First-principles data

compound; space group; theory; result
monoclinic Ag2Se3TeY2; #8; r²SCAN+rVV10 shifted to the HSE06 gap; "long-wavelength refractive index 2.86; electronic dielectric constant 8.16; n at 589 nm 3.32; long-wavelength birefringence 0.084; birefringence at 589 nm 0.147; direct optical absorption onset E_onset at 1 μm⁻¹ 2.08 eV"
Ca7H12Cl2; P-6; r²SCAN shifted to the HSE06 gap; "long-wavelength refractive index 1.92; electronic dielectric constant 3.70; n at 589 nm 1.98; long-wavelength birefringence 0.021; birefringence at 589 nm 0.027; Abbe number (νd) 24"
orthorhombic BeRbS3Sc; #63; r²SCAN shifted to the HSE06 gap; "long-wavelength refractive index 2.18; electronic dielectric constant 4.75; n at 589 nm 2.29; long-wavelength birefringence 0.142; birefringence at 589 nm 0.192; Abbe number (νd) 14"
orthorhombic Cu2GeMnS2Te2; #42; r²SCAN shifted to the HSE06 gap; "long-wavelength refractive index 3.16; electronic dielectric constant 9.99; n at 589 nm 3.26; long-wavelength birefringence 0.242; birefringence at 589 nm 0.534; direct optical absorption onset E_onset at 1 μm⁻¹ 1.22 eV"
monoclinic AgO8TeZr2; #12; r²SCAN shifted to the HSE06 gap; "long-wavelength refractive index 2.28; electronic dielectric constant 5.22; n at 589 nm 3.03; long-wavelength birefringence 0.553; birefringence at 589 nm 2.044; direct optical absorption onset E_onset at 1 μm⁻¹ 2.25 eV"
triclinic Cl6LiW; #1; r²SCAN+U+rVV10 shifted to the HSE06 gap; "long-wavelength refractive index 2.16; electronic dielectric constant 4.65; n at 589 nm 2.35; long-wavelength birefringence 0.029; birefringence at 589 nm 0.151; direct optical absorption onset E_onset at 1 μm⁻¹ 1.34 eV"
stannite Cu2CdGeSe4; I-42m; r²SCAN shifted to the HSE06 gap; "long-wavelength refractive index 3.12; electronic dielectric constant 9.75; n at 589 nm 3.60; long-wavelength birefringence 0.176; birefringence at 589 nm 0.200; direct optical absorption onset E_onset at 1 μm⁻¹ 0.86 eV"
rhombohedral SSb2Se2; #160; r²SCAN+rVV10 shifted to the HSE06 gap; "long-wavelength refractive index 4.62; electronic dielectric constant 21.4; n at 589 nm 5.72; long-wavelength birefringence 0.340; birefringence at 589 nm 1.129; direct optical absorption onset E_onset at 1 μm⁻¹ 0.92 eV"
rhombohedral BiBr6RbTl2; #146; r²SCAN+rVV10 shifted to the HSE06 gap; "long-wavelength refractive index 2.02; electronic dielectric constant 4.08; n at 589 nm 2.11; long-wavelength birefringence 0.031; birefringence at 589 nm 0.036; Abbe number (νd) 15"
tetragonal AuBiF6; #92; r²SCAN shifted to the HSE06 gap; "long-wavelength refractive index 1.74; electronic dielectric constant 3.04; n at 589 nm 1.79; long-wavelength birefringence 0.087; birefringence at 589 nm 0.109; Abbe number (νd) 21"
monoclinic Ba4O12PtRe2; #12; r²SCAN shifted to the HSE06 gap; "long-wavelength refractive index 2.42; electronic dielectric constant 5.84; n at 589 nm 2.81; long-wavelength birefringence 0.183; birefringence at 589 nm 0.575; direct optical absorption onset E_onset at 1 μm⁻¹ 2.17 eV"
orthorhombic Na2S2Zn; #72; r²SCAN shifted to the HSE06 gap; "long-wavelength refractive index 2.04; electronic dielectric constant 4.14; n at 589 nm 2.11; long-wavelength birefringence 0.090; birefringence at 589 nm 0.101; Abbe number (νd) 18"
monoclinic O8RuS2Tl; #12; r²SCAN shifted to the HSE06 gap; "long-wavelength refractive index 1.83; electronic dielectric constant 3.36; n at 589 nm 1.88; long-wavelength birefringence 0.116; birefringence at 589 nm 0.164; direct optical absorption onset E_onset at 1 μm⁻¹ 2.78 eV"
rhombohedral GdNaPo2; #166; r²SCAN+rVV10 shifted to the HSE06 gap; "long-wavelength refractive index 2.85; electronic dielectric constant 8.11; n at 589 nm 3.53; long-wavelength birefringence 0.224; birefringence at 589 nm 0.569; direct optical absorption onset E_onset at 1 μm⁻¹ 1.81 eV"
monoclinic AcK3La2Se6; #12; r²SCAN+rVV10 shifted to the HSE06 gap; "long-wavelength refractive index 2.22; electronic dielectric constant 4.93; n at 589 nm 2.35; long-wavelength birefringence 0.121; birefringence at 589 nm 0.157; Abbe number (νd) 12"
NaLaNiH6; P3m1; r²SCAN shifted to the HSE06 gap; "long-wavelength refractive index 2.64; electronic dielectric constant 6.95; n at 589 nm 3.86; long-wavelength birefringence 0.388; birefringence at 589 nm 1.597; direct optical absorption onset E_onset at 1 μm⁻¹ 2.01 eV"
monoclinic BrF3Pb2; #12; r²SCAN shifted to the HSE06 gap; "long-wavelength refractive index 1.99; electronic dielectric constant 3.95; n at 589 nm 2.05; long-wavelength birefringence 0.080; birefringence at 589 nm 0.091; Abbe number (νd) 24"
CaPaO2N; I4/mcm; r²SCAN shifted to the HSE06 gap; "long-wavelength refractive index 2.17; electronic dielectric constant 4.72; n at 589 nm 2.23; long-wavelength birefringence 0.296; birefringence at 589 nm 0.325; Abbe number (νd) 28"
tetragonal Br2CuLi; #122; r²SCAN shifted to the HSE06 gap; "long-wavelength refractive index 1.84; electronic dielectric constant 3.38; n at 589 nm 1.88; long-wavelength birefringence 0.011; birefringence at 589 nm 0.014; Abbe number (νd) 28"
tetragonal FO5RbU2; #123; r²SCAN+U shifted to the HSE06 gap; "long-wavelength refractive index 1.93; electronic dielectric constant 3.72; n at 589 nm 1.98; long-wavelength birefringence 0.178; birefringence at 589 nm 0.194; Abbe number (νd) 27"
orthorhombic C2HN3; #36; r²SCAN shifted to the HSE06 gap; "long-wavelength refractive index 2.07; electronic dielectric constant 4.27; n at 589 nm 2.09; long-wavelength birefringence 0.057; birefringence at 589 nm 0.059; Abbe number (νd) 70"
orthorhombic F4LiNa3; #65; r²SCAN shifted to the HSE06 gap; "long-wavelength refractive index 1.34; electronic dielectric constant 1.79; n at 589 nm 1.34; long-wavelength birefringence 0.000; birefringence at 589 nm 0.000; Abbe number (νd) 110"
cubic Ba2BiO6Pa; #225; r²SCAN shifted to the HSE06 gap with spin–orbit coupling; "long-wavelength refractive index 2.11; electronic dielectric constant 4.46; n at 589 nm 2.18; Abbe number (νd) 22; direct optical absorption onset E_onset at 1 μm⁻¹ 4.02 eV; theoretical absorption onset relative to the band gap 0.52 eV"
AgBIF4; C2/m; r²SCAN+rVV10 shifted to the HSE06 gap; "long-wavelength refractive index 2.57; electronic dielectric constant 6.63; n at 589 nm 2.27; long-wavelength birefringence 2.107; birefringence at 589 nm 1.573; direct optical absorption onset E_onset at 1 μm⁻¹ 1.35 eV"
PbIn2Br6; R3; r²SCAN+rVV10 shifted to the HSE06 gap; "long-wavelength refractive index 2.15; electronic dielectric constant 4.63; n at 589 nm 2.25; long-wavelength birefringence 0.019; birefringence at 589 nm 0.024; Abbe number (νd) 15"
trigonal iridium tribromide; #162; r²SCAN+rVV10 shifted to the HSE06 gap; "long-wavelength refractive index 2.33; electronic dielectric constant 5.45; n at 589 nm 2.48; long-wavelength birefringence 0.200; birefringence at 589 nm 0.255; Abbe number (νd) 10"
CrF4; I41md; r²SCAN+U shifted to the HSE06 gap; "long-wavelength refractive index 1.70; electronic dielectric constant 2.88; n at 589 nm 1.73; long-wavelength birefringence 0.018; birefringence at 589 nm 0.025; Abbe number (νd) 29"
monoclinic CoO5Rb6Zn; #8; r²SCAN+U shifted to the HSE06 gap; "long-wavelength refractive index 1.76; electronic dielectric constant 3.11; n at 589 nm 1.83; long-wavelength birefringence 0.052; birefringence at 589 nm 0.084; direct optical absorption onset E_onset at 1 μm⁻¹ 2.64 eV"
tetragonal AmMo2NaO8; #82; r²SCAN shifted to the HSE06 gap; "long-wavelength refractive index 2.03; electronic dielectric constant 4.13; n at 589 nm 2.07; long-wavelength birefringence 0.055; birefringence at 589 nm 0.061; Abbe number (νd) 32"
monoclinic K2NpS4Sr; #10; r²SCAN+rVV10 shifted to the HSE06 gap; "long-wavelength refractive index 2.08; electronic dielectric constant 4.33; n at 589 nm 2.18; long-wavelength birefringence 0.156; birefringence at 589 nm 0.206; direct optical absorption onset E_onset at 1 μm⁻¹ 2.68 eV"
YCrPaO6; P312; r²SCAN shifted to the HSE06 gap; "long-wavelength refractive index 2.33; electronic dielectric constant 5.41; n at 589 nm 3.39; long-wavelength birefringence 0.055; birefringence at 589 nm 1.198; direct optical absorption onset E_onset at 1 μm⁻¹ 2.08 eV"
monoclinic K2LiNp2S6; #12; r²SCAN+rVV10 shifted to the HSE06 gap; "long-wavelength refractive index 2.70; electronic dielectric constant 7.29; n at 589 nm 2.57; long-wavelength birefringence 1.070; birefringence at 589 nm 0.397; direct optical absorption onset E_onset at 1 μm⁻¹ 0.99 eV"